## aqueous-phase ligand substitution [Cd(H2O)7]²⁺ + H2PO4⁻ → [Cd(H2PO4)(H2O)5]⁺ + 2 H2O, ligand, in any protonation state: phosphate
r2SCAN-D4/SMD//B3LYP-D4 with 12 explicit outer waters results
remark: the same calculation in ωB97M-V/SMD missed its lab check; the method's mean absolute error on like measurements is 1.9 log units
log10 of the binding constant at 25 °C: 2.5

## the aqueous equilibrium [Al(H2O)6]³⁺ + C6H5O3⁻ ⇌ [Al(C6H5O3)(H2O)4]²⁺ + 2 H2O, ligand, in any protonation state: maltolate
LC-ωPBE-D3(BJ)/SMD//B3LYP-D4 with no outer waters results
remark: the same calculation in ωB97M-V/SMD missed its lab check; the method's mean absolute error on like measurements is 8.8 log units
log10 of the binding constant at 25 °C: 25.9